A sheet of YInSe3 [R3m] (3 layers) was studied in rev-vdW-DF2 (remark: doubtful), where its workfunction equals 4.06 eV.
Within r²SCAN, the LaPdAuGe2 (100) surface [No. 129] (film thickness 8.8 Å) is found to have a workfunction of 4.06 eV.
The (110) surface of TiNiAg [I4mm] (11.2 Å film) was studied in HSE, where its workfunction equals 4.45 eV.
Within TM, the (110) surface of HfPdCuIn [F-43m] (6.8 Å film) is found to have a workfunction of 4.35 eV.
Within r²SCAN, the (100) surface of Ga2SbS4 [I4/m] (3.6 Å film) is found to have a workfunction of 5.99 eV.
Within PBEsol+D3(BJ), the (001) surface of rock-salt GaP [Fm-3m] (12.7 Å film) is found to have a workfunction of 4.82 eV. In experiments on GaP (F-43m), the work function is 4.8 eV.
the PdAu2Al6 (001) surface [No. 71] (film thickness 12.6 Å) was studied in MS0, where its workfunction equals 4.57 eV.
the TaNbGe4 (010) surface [No. 12] (film thickness 10.1 Å) was studied in r2SCAN+SOC, where its workfunction equals 4.53 eV.
Within r²SCAN, the (010) surface of Pd8AuIn2 [Immm] (10.6 Å film) is found to have a workfunction of 4.91 eV.
Within HSE12s, the CoPt3 (11-20) surface [No. 166] (film thickness 4.1 Å) is found to have a workfunction of 4.59 eV.
the TiPdIn (10-10) surface [No. 194] (film thickness 8.0 Å) was studied in r²SCAN, where its workfunction equals 4.78 eV.
Within rVV10, a thin film exposing the (111) face of TiRh3 (thickness of about 13 Å, with substitution of the outermost Rh by Ir) is found to have a workfunction of 5.24 eV.
The (11-20) surface of Hf3RhS6 [R-3] (12.1 Å film) was studied in HSE03, where its workfunction equals 4.97 eV.
the Sc2FeAl4Ge2 (101) surface [No. 139] (film thickness 7.8 Å) was studied in r²SCAN, where its workfunction equals 4.22 eV.
Within r²SCAN, the Ca6Sn2O (0001) surface [No. 164] (film thickness 11.3 Å) is found to have a workfunction of 3.24 eV.
The (110) surface of Cs2Pt3Te4 [Fmmm] (6.0 Å film) was studied in r²SCAN, where its workfunction equals 3.19 eV.